Simulation summary

compound	system	theory	remark	result
amorphous InGaO_x (In/Ga = 2/1)	O atom (neighbours Ga at 1.97 Å (which has 4 O), Ga at 2.10 Å (5 O), In at 2.12 Å (6 O), In at 2.23 Å (7 O); 1.89 Å from the defect) at an O vacancy (charge +2; the missing O was bonded to 2 In and 1 Ga; nearest metals Ga at 2.0 Å, In at 2.3 Å, In at 2.5 Å, Ga at 2.7 Å and In at 3.0 Å), broadening of 1 eV, energy axis shifted so the ZnO peak matches experiment	r2SCAN with a full core hole	such values missed their lab check; a learned potential made the glass	O K-edge absorption onset at a cross section of 0.25 Mb 532.33 eV; O K-edge XAS intensity-weighted average energy (IWAE, 528–548 eV) 538.38 eV; X-ray absorption peak energy E_p (O K edge, 1st of 2 peaks) 534.2 eV; position of the 2nd of 2 oxygen K-edge absorption peaks 540.2 eV
amorphous In-Zn oxide (In:Zn = 2:1)	O atom (neighbours In at 2.04 Å (which has 5 O), In at 2.10 Å (5 O), In at 2.10 Å (5 O); 3.03 Å from the defect) at an O vacancy (charge +2; the missing O was bonded to 4 In and 1 Zn; nearest metals Zn at 2.3 Å, In at 2.4 Å, In at 2.4 Å, In at 2.5 Å and In at 2.8 Å), 1 eV broadening, energy scale calibrated to ZnO's measured peak	LAK with a full core hole on r2SCAN geometries	such values missed their lab check; a learned potential made the glass; includes a lasting rearrangement of the glass	O K-edge absorption onset at a cross section of 0.25 Mb 530.95 eV; O K-edge XAS intensity-weighted average energy (IWAE, 528–548 eV) 538.51 eV; X-ray absorption peak energy E_p (O K edge, 1st of 4 peaks) 532.3 eV; position of the 2nd of 4 oxygen K-edge absorption peaks 537.5 eV; energy of the 3rd of 4 peaks in the O K-edge XAS spectrum 541.5 eV; position of the 4th of 4 absorption peaks at the O K edge 545.3 eV
amorphous InGaZnO4 (cooled at 270 K/ps)	O atom (of a hydroxyl; neighbours Zn at 2.03 Å (which has 4 O), Zn at 2.07 Å (4 O), In at 2.33 Å (6 O); H at 0.965 Å; 0.97 Å from the defect) at interstitial H (charge +1; as a hydroxyl; nearest metals Zn at 2.6 Å, Zn at 2.6 Å, Zn at 2.7 Å, In at 2.9 Å and Ga at 3.1 Å), 1 eV broadening, energy scale calibrated to ZnO's measured peak	LAK with a full core hole on r2SCAN geometries	such values missed their lab check; a learned potential made the glass	O K-edge absorption onset at a cross section of 0.25 Mb 532.92 eV; O K-edge XAS intensity-weighted average energy (IWAE, 528–548 eV) 539.24 eV; X-ray absorption peak energy E_p (O K edge, 1st of 3 peaks) 536.3 eV; position of the 2nd of 3 oxygen K-edge absorption peaks 541.2 eV; energy of the 3rd of 3 peaks in the O K-edge XAS spectrum 544.9 eV
amorphous InGaO_x (In/Ga = 1/5)	O atom (of a hydroxyl; neighbours Ga at 1.89 Å (which has 4 O), Ga at 1.90 Å (4 O); H at 1.018 Å; 1.02 Å from the defect) at interstitial H (charge +1; as a hydroxyl; nearest metals Ga at 2.3 Å, Ga at 2.5 Å, Ga at 2.6 Å, Ga at 3.0 Å and Ga at 3.2 Å), broadening of 1 eV, energy axis shifted so the ZnO peak matches experiment	r2SCAN with half a core hole	such values missed their lab check; a learned potential made the glass	O K-edge absorption onset at a cross section of 0.25 Mb 534.49 eV; O K-edge XAS intensity-weighted average energy (IWAE, 528–548 eV) 540.66 eV; photon energy at the only peak of the oxygen K-edge X-ray absorption spectrum 540.9 eV
amorphous GaZnO_x (Ga/Zn = 1/1)	O atom (neighbours Ga at 1.81 Å (which has 4 O), Ga at 1.84 Å (4 O), Zn at 2.16 Å (4 O)), melt-quench model no. 1, without defects, 1 eV smearing, energy calibration from the experimental ZnO peak position	r2SCAN with a full core hole	such values missed their lab check; a learned potential made the glass	O K-edge absorption onset at a cross section of 0.25 Mb 532.19 eV; O K-edge XAS intensity-weighted average energy (IWAE, 528–548 eV) 538.65 eV; X-ray absorption peak energy E_p (O K edge, 1st of 4 peaks) 534.8 eV; position of the 2nd of 4 oxygen K-edge absorption peaks 537.1 eV; energy of the 3rd of 4 peaks in the O K-edge XAS spectrum 544.7 eV; position of the 4th of 4 absorption peaks at the O K edge 547.1 eV
amorphous Ga-Zn oxide (Ga:Zn = 1:2)	O atom (neighbours Ga at 1.83 Å (which has 4 O), Ga at 1.99 Å (5 O), Zn at 2.05 Å (4 O), Zn at 2.43 Å (5 O)), defect-free, quenched sample 6, 1 eV broadening, energy scale calibrated to ZnO's measured peak	r2SCAN with a full core hole	such values missed their lab check; a learned potential made the glass	O K-edge absorption onset at a cross section of 0.25 Mb 532.08 eV; O K-edge XAS intensity-weighted average energy (IWAE, 528–548 eV) 538.65 eV; X-ray absorption peak energy E_p (O K edge, 1st of 2 peaks) 535.4 eV; position of the 2nd of 2 oxygen K-edge absorption peaks 542.2 eV
amorphous GaZnO_x (Ga/Zn = 2/1)	O atom (neighbours Ga at 1.84 Å (which has 4 O), Ga at 1.95 Å (3 O), Zn at 2.03 Å (4 O), Zn at 2.38 Å (5 O); 3.26 Å from the defect) at an O vacancy (charge 0; the missing O was bonded to 2 Ga and 1 Zn; nearest metals Ga at 1.5 Å, Ga at 1.5 Å, Zn at 2.3 Å, Ga at 2.9 Å and Ga at 3.3 Å), broadening of 1 eV, energy axis shifted so the ZnO peak matches experiment	r2SCAN with half a core hole	such values missed their lab check; a learned potential made the glass	O K-edge absorption onset at a cross section of 0.25 Mb 532.27 eV; O K-edge XAS intensity-weighted average energy (IWAE, 528–548 eV) 538.92 eV; X-ray absorption peak energy E_p (O K edge, 1st of 3 peaks) 535.3 eV; position of the 2nd of 3 oxygen K-edge absorption peaks 538.2 eV; energy of the 3rd of 3 peaks in the O K-edge XAS spectrum 547.0 eV
In-Ga-Zn oxide (amorphous, 3:2:1 metal atomic ratio)	O atom (neighbours Ga at 1.87 Å (which has 4 O), In at 2.18 Å (6 O), In at 2.28 Å (6 O), In at 2.31 Å (6 O)), melt-quench model no. 5, without defects, 1 eV smearing, energy calibration from the experimental ZnO peak position	LAK with a full core hole on r2SCAN geometries	such values missed their lab check; a learned potential made the glass	O K-edge absorption onset at a cross section of 0.25 Mb 532.21 eV; O K-edge XAS intensity-weighted average energy (IWAE, 528–548 eV) 538.46 eV; X-ray absorption peak energy E_p (O K edge, 1st of 2 peaks) 534.0 eV; position of the 2nd of 2 oxygen K-edge absorption peaks 538.3 eV